| Formula | Symmetry | Case | experiment | Method | Remark | Mean electron effective mass [electron masses] |
|---|---|---|---|---|---|---|
| tetragonal ZrCO₄ | I4₁/amd, #141 | - | - | r2SCAN meta-GGA | doubtful | 3.79 |
| rhombohedral ordered Ga₀.₅In₀.₅N | R-3m, #166 | - | - | DFT (PBE) | - | 0.27 |
| K3AuO | Pm-3m | -0.5% biaxial strain in the (001) plane | - | r2SCAN meta-GGA | doubtful | 0.38 |
| cubic SrPb₃Te₄ | Pm-3m, #221 | - | - | DFT (PBE) | - | 0.14 |
| tetragonal Al₃P₂Sb | I-4m2, #119 | - | - | DFT (PBEsol) | doubtful | 0.32 |
| NaCl-type CaS | - | +1.5% biaxial strain in (001), no Poisson relaxation | - | DFT-LDA | doubtful | 0.40 |
| GeSiC2 | P-4m2 | - | - | DFT (PBEsol) | - | 0.30 |
| NaCl-type CaSe | - | - | - | DFT (PBE) | - | 0.38 |
| tetragonal ordered Ga₀.₅Al₀.₅N | P-4m2, #115 | - | - | DFT (PBEsol) | - | 0.23 |
| orthorhombic InAlPAs | Pmm2, #25 | ε_biax = -0.5% in the (001) plane | - | RPBE | - | 0.08 |
| rock-salt SrS | - | - | - | DFT (PBEsol) | - | 0.40 |
| Sc3AlN4 | I4/mmm | +0.5% biaxial strain in the (001) plane | - | optB88-vdW | - | 0.24 |
| antifluorite Na₂Te | - | under 4 GPa | - | r2SCAN+D3(BJ) | - | 0.24 |
| rhombohedral ScInAl₂N₄ | R3m, #160 | - | - | DFT (PBEsol) | - | 0.56 |
| stishovite (SiO₂) | - | -3.6% [110] uniaxial strain, lateral dimensions fixed | SiO2 (amorphous): electron mass = 0.5 m_e (film, tunnelling effective mass, thermally grown thin oxide, Fowler-Nordheim tunnelling) | GLLB-SC | - | 0.47 |
| wurtzite BP | P6₃mc, #186 | under 4 GPa | BP (zincblende, F-43m) at ambient pressure: electron mass = 0.67 m_e (300 K) | DFT (PBEsol) | - | 0.34 |